Calculated properties

1. hydroxylated m-HfO2(-111) with 2.3 terminal OH, 2.3 bridging OH and 2.3 H2O per nm², C atom (bonded to 2 O and C) of intact adsorbed acetic acid, coverage 0.76 × 10¹⁴ cm⁻²: HSE06 ΔSCF on r2SCAN+rVV10 geometries (remark: its lab check passed, but had no case like this; at best metastable, as a reacted form is lower; less sure, as electrons probably drifted into a level that the hole pulls down) core-level C 1s binding energy (from the vacuum level of the adsorbate-free surface, calibrated to one measured line) 294.53 eV
2. amorphous In-Ga-O with In:Ga = 1:5, O atom (bonded to 2 Ga; 3.90 Å from the defect) at an O vacancy holding one H (charge +1; as H on metal; the missing O was bonded to 4 Ga; nearest metals Ga at 1.9 Å, Ga at 2.1 Å, Ga at 2.5 Å, Ga at 2.7 Å and Ga at 3.0 Å): HSE06 on r2SCAN geometries (remark: such values missed their lab check; a learned potential made the glass; the structure isn't a minimum in HSE06; includes a lasting rearrangement of the glass) quadrupole coupling C_Q of ¹⁷O 5.42 MHz
3. hydroxylated α-cristobalite SiO2(101) (single silanols, 4.9 OH/nm²), band of the symmetric Si-O stretch of O bonded to two Si (mixed with the symmetric Si-C stretch of CH3 bonded to Si; motion of the slab's own bonds; one mode per cell) at the reacting site after the step O-H* + SiMe2(NMe2)2 → O-SiMe2(NMe2)* + HNMe2, lateral cell size 1.6 nm²: DFT-PBEsol (remark: the product may have lower forms) mean length of the stretching bonds 1.636 Å
4. reaction 1/2 [RhCl(CO)2]2(g) + 1/6 (CH3)2NNH2(g) → Rh(s) + 1/3 HCN(g) + 2 CO(g) + HCl(g): rev-vdW-DF2 (remark: this method missed its lab check, putting depositions too far uphill) reaction free energy with each gas at 1 bar (200 °C) 0.14 eV, reaction free energy with each gas at 1 bar (300 °C) -0.24 eV, reaction free energy with each gas at 1 bar (400 °C) -0.61 eV
5. short-circuited TaC(111)/ZnO(0001)/TaC(111) capacitor with a wurtzite film and Ta-terminated electrodes, B1-phase TaC strained in plane to the film's lattice parameters, 8 cation layers in the film, monodomain: r2SCAN+rVV10 (remark: not checked against measurements; an interface reacted; carriers spilled into the film in r2SCAN+rVV10, so barriers and fields reflect a pinned band edge, not the interface) out-of-plane polarization in the film's middle as a share of the bulk's 103 %
6. zircon (ZrSiO4), aluminum-aluminum pair (Al_Si–Al_Si), charge -1, spin 1/2, about Cs symmetry, nucleus: Zr with 8 O at 2.11 to 2.34 Å, 2.34 Å from the atom with the most spin: DFT-HSE06 (remark: this charge is never the stable one; the isotropic part is numerically unsure by about 3 MHz; the isotropic part lacks core polarization) principal ⁹¹Zr hyperfine value (smallest in size) 6.23 MHz, principal ⁹¹Zr hyperfine value (middle in size) 6.56 MHz, principal ⁹¹Zr hyperfine value (largest in size) 7.45 MHz
7. zinc-blende GaAs, vacancy-beryllium pair (V_As–Be_Ga), net moment 1 μB in the +1 state and 0 μB in the 0 state, metastable atomic configuration in the +1 and 0 states: DFT-r2SCAN (remark: one charge is never the lowest (negative U); one vibration describes it poorly; one charge would lose its carrier to a band; from an extrapolated curve; such values missed their lab check) Huang Rhys factor (charge +1, from the geometry of charge 0) 68
8. w-AlN, zinc-beryllium pair (Zn_Al–Be_Al), charge +1, spin 3/2, about Cs symmetry, nucleus: N with 1 Be at 1.77 Å, 2 Al at 1.92 Å and 1 Zn at 2.17 Å, 3.11 Å from the atom with the most spin: DFT-HSE06 (remark: a lower, rearranged state exists; a state with opposed spins is lower; the ground state is unsure) principal ¹⁴N hyperfine value (smallest in size) -3.47 MHz, principal ¹⁴N hyperfine value (middle in size) -4.80 MHz, principal ¹⁴N hyperfine value (largest in size) 25.0 MHz, core-polarization part of the isotropic ¹⁴N hyperfine coupling -10.3 MHz
9. monoclinic ZrO2, nitrogen-chlorine pair (N_O–Cl_O), charge +3, spin 1/2, on the O site with 3 Zr at a mean 2.09 Å and the O site with 3 Zr at a mean 2.09 Å, about C1 symmetry, nucleus: Zr with 7 O at 2.07 to 2.29 Å, 3.02 Å from the atom with the most spin: PBEsol on HSE06 geometries (remark: the isotropic part is numerically unsure by about 3 MHz; the isotropic part lacks core polarization) isotropic ⁹¹Zr hyperfine coupling a -14.0 MHz
10. Si0.5Ge0.5 biaxially strained to match the underlying Si(001) substrate, Si vacancy (charge -2; 3.5 Å into the Si0.5Ge0.5 from the interface; nearest its centre are Si at 1.3 Å, Si at 2.1 Å and Ge at 2.1 Å) in a stack: PBEsol on HSE06 geometries (remark: atoms' shifts narrowly missed their lab check; one small model of the interface) initial-state Si 2p binding-energy shift caused by the defect (one atom 1.3 Å from the defect's centre) 0.41 eV, initial-state Si 2p binding-energy shift caused by the defect (one atom 2.1 Å from the defect's centre) -0.37 eV, initial-state Ge 2p binding-energy shift caused by the defect (one atom 2.1 Å from the defect's centre, the lower in value of 2 sorts there) -0.76 eV, initial-state Ge 2p binding-energy shift caused by the defect (one atom 2.1 Å from the defect's centre, the higher in value of 2 sorts there) -0.62 eV, initial-state Ge 2p binding-energy shift caused by the defect (one atom 3.5 Å from the defect's centre) -0.55 eV, initial-state Si 2p binding-energy shift caused by the defect (one atom 3.5 Å from the defect's centre) -0.41 eV
11. wurtzite GaN, iron-boron pair (Fe_Ga–B_Ga), charge -1, spin 2, about C1 symmetry, nucleus: Ga with 4 N at 1.90 to 2.01 Å, 3.09 Å from the atom with the most spin: r2SCAN on HSE06 geometries (remark: the isotropic part lacks core polarization; in a test radical the isotropic part was over 25% off the all-electron value) isotropic ⁶⁹Ga hyperfine coupling a 6.70 MHz, axial ⁶⁹Ga hyperfine coupling b (A∥ = a + 2b) 0.50 MHz
12. Ir(111)-(2×2)-O (θ = 1/4, fcc sites), Cl atom (bonded to Ir of the surface) of reacted NbCl5 (split into Cl4Nb (on Ir and O) and Cl (on Ir)), coverage 0.98 × 10¹⁴ cm⁻²: PBEsol ΔSCF on r2SCAN+rVV10 geometries (remark: its lab check passed, but had no case like this; other products may be lower) core-level Cl 2p3/2 binding energy (from the Fermi level, calibrated to one measured line) 196.97 eV
13. thermal ALD of Ni on Ni(111) from Ni(CH2CHCH2)2, then O3, then H2, doses: 10 Pa for 2 s then 100 Pa for 10 s then 100 Pa for 10 s, with 5 s purges: a mean-field microkinetic model on optB88-vdW//rev-vdW-DF2 (worse than guessing on published processes) (remark: this model missed its lab check; the model has no sink for the precursor's carbon, so any that stays limits growth; no sign that the precursor is stable) highest temperature of the ALD window (scanned from 50 to 400 °C) 225 °C
14. Co substituting for Al at the Σ7 (321)[-111] symmetric tilt grain boundary in CsCl-type NiAl, one solute atom per 0.92 nm²: DFT-PBEsol (remark: not checked against measurements) segregation energy from a substitutional site in bulk NiAl (negative if bound) (most stable site) -0.31 eV
15. gaseous MoCl4(NEt2), name: tetrachloro(diethylamido)molybdenum: G0W0@ωB97X-D3(BJ)//ωB97X-D3(BJ) (remark: not checked against measurements) binding energy of occupied level 25 (counted from the highest, with levels of like energy grouped) 22.2 eV, binding energy of occupied level 26 (counted from the highest, with levels of like energy grouped) 23.7 eV, binding energy of occupied level 27 (counted from the highest, with levels of like energy grouped) 24.1 eV, binding energy of occupied level 28 (counted from the highest, with levels of like energy grouped) 24.6 eV, binding energy of occupied level 29 (counted from the highest, with levels of like energy grouped) 25.6 eV, binding energy of occupied level 30 (counted from the highest, with levels of like energy grouped) 29.1 eV
16. intralayer Mo interstitial in free-standing monolayer MoSi2N4: rev-vdW-DF2 (remark: the same atoms are lower as another defect; not checked against measurements) binding energy of the free neutral atom to the sheet (positive if bound) -1.25 eV